r2SCAN predicts that tetragonal AgCu2SiS4 (space group No. 121) has a reflectance (450 nm) of 18 %, a reflectance (550 nm) of 14 %, a reflectance (633 nm) of 10 % and a reflectance (650 nm) of 10 %.
r2SCAN predicts that PdAg6Au5 (space group C2/m) has a reflectance (450 nm) of 50 %, a reflectance (550 nm) of 65 %, a reflectance (633 nm) of 74 % and a reflectance (650 nm) of 76 %.
r2SCAN predicts that tetragonal Y2RuIr (space group No. 123) has a reflectance (450 nm) of 36 %, a reflectance (550 nm) of 42 %, a reflectance (633 nm) of 51 % and a reflectance (650 nm) of 54 %.
r2SCAN predicts that tetragonal Ti9ZnIn2 (space group No. 123) has a reflectance (450 nm) of 49 %, a reflectance (550 nm) of 55 %, a reflectance (633 nm) of 60 % and a reflectance (650 nm) of 61 %.
r2SCAN gives tetragonal BaIrPdGa2 (space group No. 129) a reflectance (450 nm) of 53 %, a reflectance (550 nm) of 56 %, a reflectance (633 nm) of 55 % and a reflectance (650 nm) of 56 %.
r2SCAN predicts that monoclinic Mg2Cu2Si (space group No. 15) has a reflectance (450 nm) of 65 %, a reflectance (550 nm) of 62 %, a reflectance (633 nm) of 62 % and a reflectance (650 nm) of 62 %.
r2SCAN gives orthorhombic SrAu (space group No. 62) a reflectance (450 nm) of 37 %, a reflectance (550 nm) of 49 %, a reflectance (633 nm) of 64 % and a reflectance (650 nm) of 64 %.
r2SCAN predicts that monoclinic Pd8GaGe2 (space group No. 12) has a reflectance (450 nm) of 52 %, a reflectance (550 nm) of 55 %, a reflectance (633 nm) of 57 % and a reflectance (650 nm) of 56 %.
r2SCAN predicts that Sc4Ir3Al16 (space group P4/mmm) has a reflectance (450 nm) of 52 %, a reflectance (550 nm) of 54 %, a reflectance (633 nm) of 56 % and a reflectance (650 nm) of 57 %.
r2SCAN predicts that rhombohedral Pd3Te2 (space group No. 155) has a reflectance (450 nm) of 51 %, a reflectance (550 nm) of 62 %, a reflectance (633 nm) of 55 % and a reflectance (650 nm) of 57 %.
r2SCAN predicts that tetragonal CaSc4Ir5 (space group No. 123) has a reflectance (450 nm) of 33 %, a reflectance (550 nm) of 56 %, a reflectance (633 nm) of 68 % and a reflectance (650 nm) of 70 %.
r2SCAN predicts that Sr2In3Sn2 (space group C2/m) has a reflectance (450 nm) of 61 %, a reflectance (550 nm) of 65 %, a reflectance (633 nm) of 64 % and a reflectance (650 nm) of 64 %.
r2SCAN gives tetragonal Sc2Ni3IrSi4 (space group No. 115) a reflectance (450 nm) of 48 %, a reflectance (550 nm) of 46 %, a reflectance (633 nm) of 49 % and a reflectance (650 nm) of 50 %.
r2SCAN+U gives tetragonal YbMnO4 (space group No. 141) a reflectance (450 nm) of 19 %, a reflectance (550 nm) of 20 %, a reflectance (633 nm) of 17 % and a reflectance (650 nm) of 17 %.
r2SCAN gives Ti3VC4 (space group I4/mmm) a reflectance (450 nm) of 48 %, a reflectance (550 nm) of 51 %, a reflectance (633 nm) of 48 % and a reflectance (650 nm) of 47 %.
r2SCAN gives orthorhombic CaAgZn10 (space group No. 47) a reflectance (450 nm) of 69 %, a reflectance (550 nm) of 69 %, a reflectance (633 nm) of 67 % and a reflectance (650 nm) of 67 %.
r2SCAN gives orthorhombic SrGa2Ge (space group No. 62) a reflectance (450 nm) of 53 %, a reflectance (550 nm) of 58 %, a reflectance (633 nm) of 59 % and a reflectance (650 nm) of 60 %.
r2SCAN predicts that rhombohedral MgAg3Au2 (space group No. 155) has a reflectance (450 nm) of 75 %, a reflectance (550 nm) of 84 %, a reflectance (633 nm) of 86 % and a reflectance (650 nm) of 86 %.
r2SCAN gives LuPtGa (space group Pnma) a reflectance (450 nm) of 40 %, a reflectance (550 nm) of 45 %, a reflectance (633 nm) of 49 % and a reflectance (650 nm) of 50 %.
r2SCAN+rVV10 predicts that trigonal TlAgSbBr6 (space group No. 163) has a reflectance (450 nm) of 20 %, a reflectance (550 nm) of 18 %, a reflectance (633 nm) of 15 % and a reflectance (650 nm) of 15 %.
r2SCAN gives rhombohedral Sc2SnP (space group No. 166) a reflectance (450 nm) of 46 %, a reflectance (550 nm) of 45 %, a reflectance (633 nm) of 50 % and a reflectance (650 nm) of 52 %.
r2SCAN gives TiNb2Mn (space group I4/mmm) a reflectance (450 nm) of 60 %, a reflectance (550 nm) of 59 %, a reflectance (633 nm) of 60 % and a reflectance (650 nm) of 61 %.
r2SCAN predicts that hexagonal La3AuIn3Ge2 (space group No. 189) has a reflectance (450 nm) of 58 %, a reflectance (550 nm) of 56 %, a reflectance (633 nm) of 54 % and a reflectance (650 nm) of 55 %.
r2SCAN predicts that tetragonal CaRh2Zn9 (space group No. 141) has a reflectance (450 nm) of 59 %, a reflectance (550 nm) of 60 %, a reflectance (633 nm) of 63 % and a reflectance (650 nm) of 64 %.